| formula | space group | system | theory | result |
|---|---|---|---|---|
| orthorhombic MoN (molybdenum mononitride) | Pnma | vacancy-mediated migration of Os, on the Mo site, paired with a V_Mo, axes b < c < a | r2SCAN | Bader charge of Os (at the transition state) 1.14 e; magnetic moment of Os (at the transition state) 0.03 μB; relaxation volume (at the transition state) -1.9 Å³; shortest Os-N distance (at the transition state) 2.10 Å; shortest Os-Mo distance (at the transition state) 2.67 Å |
| cubic HfN (hafnium mononitride) | Fm-3m | vacancy-mediated migration of Os, substituting for N, as a complex with a vacant N site | r2SCAN | Bader charge of Os (in the lowest state) -2.26 e; magnetic moment of Os (in the lowest state) 0 μB; relaxation volume (in the lowest state) 18.2 Å³; shortest Os-Hf distance (in the lowest state) 2.41 Å |
| tetragonal WSi2 (tungsten disilicide) | I4/mmm | Os_W | r2SCAN | Bader charge of Os -1.09 e; magnetic moment of Os 0 μB; relaxation volume -1.7 Å³; shortest Os-Si distance 2.63 Å; shortest Os-W distance 3.18 Å |
| cubic Mo (molybdenum) | Im-3m | vacancy-mediated migration of Os, substituting for Mo, as a complex with a vacant Mo site | r2SCAN | Bader charge of Os (at the transition state) -0.93 e; magnetic moment of Os (at the transition state) 0 μB; relaxation volume (at the transition state) -7.5 Å³; shortest Os-Mo distance (at the transition state) 2.64 Å |